Computed values

Calculations on a CsAuH3(100) slab in I4/mmm, No. 139 (12.5 Å film) with HSE06 yield a surface energy of 0.12 J/m2.

Calculations on a NbAuAl(100) slab in I4mm, No. 107 (8.9 Å film) with HSE06 (remark: doubtful: it includes the strain energy of another functional's geometry) yield a surface energy of 1.96 J/m2.

With SCAN+rVV10, we obtain for the (010) surface of RbTlAu2I4 in I222 (12.8 Å film) (remark: doubtful: it includes the strain energy of another functional's geometry) a surface energy of 0.16 J/m2.

With PBEsol, we obtain for the (11-20) surface of Cr3N in P6322 (9.2 Å film) a surface energy of 3.28 J/m2.

Calculations on an YPdNiIn(110) slab in F-43m, No. 216 (7.0 Å film) with MACE-MPA-0 (machine-learned potential) yield a surface energy of 0.91 J/m2.

Calculations on a Sc2SeS(11-20) slab in R3m, No. 160 (9.1 Å film) with r2SCAN yield a surface energy of 1.17 J/m2.

Calculations on the (100) surface of Sr5SSe4 in I4/mmm (6.5 Å film) with r2SCAN yield a surface energy of 0.89 J/m2.

Calculations on a GaAl2P2Sb(100) slab in I-4m2, No. 119 (6.0 Å film) with r2SCAN yield a surface energy of 0.83 J/m2.

With HSEsol, we obtain for a Ti4Nb3(001) slab in I4/mmm, No. 139 (11.1 Å film) (remark: doubtful: it includes the strain energy of another functional's geometry) a surface energy of 2.80 J/m2.

With SevenNet-0 (machine-learned potential), we obtain for a CoNi3(11-20) slab in P-6m2, No. 187 (6.1 Å film) a surface energy of 2.04 J/m2.

With SevenNet-0 (machine-learned potential), we obtain for a Li8Pb3(110) slab in C2/m, No. 12 (4.0 Å film) a surface energy of 0.51 J/m2.

With r2SCAN, we obtain for a U2RhC2(001) slab in I4/mmm, No. 139 (12.3 Å film) (remark: doubtful) a surface energy of 2.06 J/m2.

Calculations on a BaAuGa2(001) slab in Cmcm, No. 63 (10.8 Å film) with PBEsol yield a surface energy of 0.84 J/m2.

Calculations on a Mg2In7(10-11) slab in P-31m, No. 162 (8.4 Å film) with LDA (remark: doubtful: it includes the strain energy of another functional's geometry) yield a surface energy of 0.50 J/m2.

Calculations on an YGe(100) slab in Pnma, No. 62 (11.8 Å film) with optB86b-vdW (remark: doubtful: it includes the strain energy of another functional's geometry) yield a surface energy of 1.74 J/m2.

Calculations on a SrMg2Y(110) slab in P4/mmm, No. 123 (8.4 Å film) with r²SCAN+SOC yield a surface energy of 0.74 J/m2.

Calculations on a Cs3AuGe4(100) slab in Pmmn, No. 59 (7.1 Å film) with PBEsol yield a surface energy of 0.24 J/m2.

Calculations on a CoCu2(11-20) slab in P-6m2, No. 187 (6.2 Å film) with r2SCAN yield a surface energy of 2.02 J/m2.

Calculations on an Ag2CdSiSeTe3(010) slab in Cm, No. 8 (8.8 Å film) with r²SCAN+D3(BJ) (remark: doubtful: it includes the strain energy of another functional's geometry) yield a surface energy of 0.49 J/m2.

With PBEsol, we obtain for an Ag3Sn(0001) slab in P6_3/mmc, No. 194 (4.7 Å film) a surface energy of 0.79 J/m2.

With PET-OMat-S (machine-learned potential), we obtain for the (10-10) surface of MoPt5 in P-62m (8.3 Å film) a surface energy of 1.86 J/m2.

Calculations on a Sr2NiH5(100) slab in I4mm, No. 107 (7.8 Å film) with r2SCAN yield a surface energy of 0.77 J/m2.

Calculations on a LiSrBi(100) slab in Pnma, No. 62 (12.1 Å film) with HSE06 (remark: doubtful: the cells may differ in a second way, such as a distortion that only some of them made, so their differences needn't come from the stated change) yield a surface energy of 0.76 J/m2.

Calculations on a HfPt2Si2(100) slab in I4/mmm, No. 139 (7.9 Å film) with PBEsol yield a surface energy of 1.65 J/m2.

Calculations on an Ir2NiO6(001) slab in P4_2/mnm, No. 136 (18.5 Å film) with LDA (remark: doubtful: it includes the strain energy of another functional's geometry) yield a surface energy of 3.68 J/m2.

Calculations on a Mg2Sc2Cu(110) slab in I4/mmm, No. 139 (6.9 Å film) with r2SCAN yield a surface energy of 1.16 J/m2.

With WC, we obtain for a Pd5Au4Bi(110) slab in P4/mmm, No. 123 (9.5 Å film) (remark: doubtful: it includes the strain energy of another functional's geometry) a surface energy of 1.15 J/m2.

With r2SCAN, we obtain for the (100) surface of TiFe2Al5 in I4/mmm (9.8 Å film) a surface energy of 1.81 J/m2.

Calculations on a CrRh2(010) slab in Cmcm, No. 63 (20.5 Å film) with r2SCAN yield a surface energy of 3.02 J/m2.

With PET-OMat-S (machine-learned potential), we obtain for a TaCo4Al5(110) slab in P4/mmm, No. 123 (4.0 Å film) a surface energy of 2.02 J/m2.

With BLYP, we obtain for the (010) surface of InGa3AlSb5 in Cm (8.8 Å film) (remark: doubtful: it includes the strain energy of another functional's geometry) a surface energy of 0.32 J/m2.

Calculations on the (0001) surface of Ir3Al4 in R-3m (6.7 Å film) with r²SCAN+rVV10+SOC yield a surface energy of 1.95 J/m2.